DFT results

| compound | symmetry | theory | Nb-site bond length averaged over the 4 nearest neighbours [Å] |
|---|---|---|---|
| ZnCdNbN3 | Cm | r²SCAN | 1.956 |